First-principles data

We ran DFT-r2SCAN on Ta2WMoC4 in Amm2, no. 38 (-3% biaxial strain parallel to (010)) and found that its longest center-to-vertex distance in the C coordination polyhedron is 2.251 Å and its out-of-plane strain normal to (010) is 1.191 %.